With DFT-r2SCAN, we obtain for V2SiC [P63/mmc] an electron–phonon coupling constant times mean square phonon energy in r2SCAN of 569 meV² and an Allen–Dynes logarithmic average frequency of 33.2 meV. With DFT-r2SCAN, we obtain for the scandium ruthenium boride Sc3RuB7 [Cmcm] an electron–phonon coupling constant times mean square phonon energy in r2SCAN of 916 meV² and an Allen-Dynes logarithmic average frequency ω_ln calculated with the r2SCAN functional of 44.7 meV. Calculations on gamma-TiCu [P4/nmm] with DFT-r2SCAN yield an electron–phonon coupling constant times mean square phonon energy in r2SCAN of 183 meV² and an Allen-Dynes logarithmic average frequency ω_ln calculated with the r2SCAN functional of 20.0 meV. With DFT-r2SCAN, we obtain for the calcium ruthenium silicide CaRu2Si2 [I4/mmm] an electron–phonon coupling constant times mean square phonon energy in r2SCAN of 136 meV² and an Allen-Dynes logarithmic average frequency ω_ln calculated with the r2SCAN functional of 22.2 meV. Calculations on the holmium iridium boride Ho3IrB7 [Cmcm] with DFT-r2SCAN yield an electron–phonon coupling constant times mean square phonon energy in r2SCAN of 733 meV² and an Allen-Dynes logarithmic average frequency ω_ln calculated with the r2SCAN functional of 36.8 meV. Calculations on the silver oxide Ag3O [P-31m] with DFT-r2SCAN yield an electron–phonon coupling constant times mean square phonon energy in r2SCAN of 92 meV² and an Allen-Dynes logarithmic average frequency ω_ln calculated with the r2SCAN functional of 16.5 meV. With DFT-r2SCAN, we obtain for intermetallic PrPdSn [P-62m] an electron–phonon coupling constant times mean square phonon energy in r2SCAN of 28 meV² and an Allen-Dynes logarithmic average frequency ω_ln calculated with the r2SCAN functional of 10.8 meV. With DFT-r2SCAN, we obtain for the nickel iridium silicide NiIrSi [F-43m] an electron–phonon coupling constant times mean square phonon energy in r2SCAN of 111 meV² and an Allen-Dynes logarithmic average frequency ω_ln calculated with the r2SCAN functional of 16.9 meV. Calculations on intermetallic Zr6ZnBi2 [P-62m] with DFT-r2SCAN yield an electron–phonon coupling constant times mean square phonon energy in r2SCAN of 63 meV² and an Allen–Dynes logarithmic average frequency of 14.6 meV. With DFT-r2SCAN, we obtain for Ho3S4 [Cmmm] an electron–phonon coupling constant times mean square phonon energy in r2SCAN of 125 meV² and an Allen–Dynes logarithmic average frequency of 17.2 meV. With DFT-r2SCAN, we obtain for Sc2AsSe [P63/mmc] an electron–phonon coupling constant times mean square phonon energy in r2SCAN of 168 meV² and an Allen-Dynes logarithmic average frequency ω_ln calculated with the r2SCAN functional of 22.4 meV. With DFT-r2SCAN, we obtain for intermetallic KAgCd [Imma] an electron–phonon coupling constant times mean square phonon energy in r2SCAN of 20 meV² and an Allen-Dynes logarithmic average frequency ω_ln calculated with the r2SCAN functional of 6.6 meV. Calculations on the hafnium gallium carbide Hf5Ga2C3 [R-3m] with DFT-r2SCAN yield an electron–phonon coupling constant times mean square phonon energy in r2SCAN of 235 meV² and an Allen-Dynes logarithmic average frequency ω_ln calculated with the r2SCAN functional of 15.1 meV.